DFT (r2SCAN) predicts that Hf substituting for Ca in CaCuO2 (P4/mmm) (1 in 8) (remark: doubtful) has a substitution energy of -1.77 eV.
DFT (r2SCAN) predicts that Mg substituting for Li (site 3 of 3) in Li3TaO4 (P2/c) (1 in 12) has a substitution energy of 1.25 eV.
hybrid DFT (HSE06) predicts that the point defect Ga_Al (site 9 of 9) in tetragonal PtAgCuAl9 (P4mm) (substituted fraction x = 1/36) has a substitution energy of 0.06 eV.
AM05 gives B substituting for Si (site 3 of 4) in SiGe (R3) (1 in 24) (remark: doubtful: it includes the strain energy of another functional's geometry) a substitution energy of 0.68 eV.
r²SCAN+SOC gives the point defect Si_As in tetragonal Ca2ZnNAs (P4/mmm) (substituted fraction x = 1/6) a substitution energy of 2.25 eV.
hybrid DFT (HSE06) gives the point defect Ag_Ti in tetragonal HfTiB4 (I-4m2) (substituted fraction x = 1/9) (remark: doubtful: it includes the strain energy of another functional's geometry) a substitution energy of 7.58 eV.
rev-vdW-DF2 predicts that Ge substituting for Ga (next to 1 As and 3 P) in InGa3P3As (Amm2) (1 in 12) (remark: doubtful: it includes the strain energy of another functional's geometry) has a substitution energy of 1.26 eV.
hybrid DFT (HSE06) predicts that Sr substituting for Ba in BaPt2Ga2 (I4/mmm) (1 in 5) (remark: doubtful: it includes the strain energy of another functional's geometry) has a substitution energy of -0.16 eV.